{"compound": "ordered Rb2Se0.5S0.5", "space_group": "P4/mmm, #123", "method": "r2SCAN+rVV10", "E_above_hull [meV per atom]": 4, "atomisation energy per atom [eV per atom]": 2.76, "mass density [g/cm³]": 3.12}
{"compound": "potassium hexafluoromanganate (K2MnF6)", "space_group": "Fm-3m, #225", "method": "r2SCAN+U", "compression modulus [GPa]": 24}
{"compound": "In2O3", "space_group": "Pbcn", "method": "r2SCAN with spin–orbit coupling", "magnitude of the valence-band spin splitting [meV]": 0.00, "spin-splitting parameter α of the valence band [eV Å]": 0.00, "CB spin splitting [meV]": 0.00, "conduction-band spin-splitting coefficient α [eV Å]": 0.00}
{"compound": "MgNi2In", "space_group": "P6_3/mmc, #194", "method": "r2SCAN meta-GGA", "Ni–Ni nearest-neighbor distance [angstrom]": 2.39, "Mg–Ni nearest-neighbor distance [angstrom]": 2.57, "Ni–In nearest-neighbor distance [angstrom]": 2.59}
{"compound": "Ba3Mg2Bi4", "space_group": "C2/m", "method": "r2SCAN+rVV10", "electron mass parallel to the b-axis [m0]": 0.44, "electron effective mass m_e* at 7° to [10−1] [m0]": 0.63, "electron effective mass m_e* at 14° to [101] [m0]": 2.9}
{"compound": "CsHIBr", "space_group": "Pm, #6", "method": "r2SCAN+rVV10", "CBM effective mass [m0]": 0.50}
{"compound": "SrPdIn2", "space_group": "Cmcm, #63", "method": "r2SCAN meta-GGA", "remark": "metallic, and in good metals electrons carry most of the heat", "electronic thermal conductivity κ_e at room temperature estimated using the Wiedemann-Franz law [W/(m·K)]": 34, "K/G": 1.98, "compressional wave velocity [km/s]": 3.50, "transverse speed of sound [km/s]": 1.92, "mean sound velocity v_m [km/s]": 2.14, "Debye characteristic temperature [K]": 219, "minimum lattice contribution to the thermal conductivity [W/(m·K)]": 0.48}
{"compound": "SrHfP2", "space_group": "R-3m, #166", "method": "r2SCAN meta-GGA", "Hf–P nearest-neighbor distance [angstrom]": 2.67, "Sr–P nearest-neighbor distance [angstrom]": 3.02}
{"compound": "La2MgAu4Sn", "space_group": "P-3m1, #164", "method": "HSE06 hybrid DFT", "computed E_g [eV]": 0.00}
{"compound": "CuScSnS3", "space_group": "Cmc2_1, #36", "method": "r2SCAN meta-GGA", "electron effective mass for density of states calculations [m0]": 2.0, "effective density of states in the conduction band at room temperature [per cm³]": 6.9e+19, "energy separation between the two lowest conduction bands [eV]": 0.00, "hole effective mass m_h* [m0]": 1.6, "density of states effective mass of holes [m0]": 2.4, "N_V (300 K) [per cm³]": 9.3e+19}
{"compound": "Mg3VN3", "space_group": "Cmcm", "method": "r2SCAN meta-GGA", "⟨q_Bader⟩(Mg) [e]": 1.69, "⟨q_Bader⟩(V) [e]": 0.98, "⟨q_Bader⟩(N) [e]": -2.02}
{"compound": "Li2ZrGeS4", "space_group": "P2/m, #10", "method": "HSE06 hybrid DFT", "computed E_g^dir [eV]": 0.70, "computed band gap with SOC [eV]": 0.48, "computed minimum direct band gap with spin-orbit coupling [eV]": 0.70}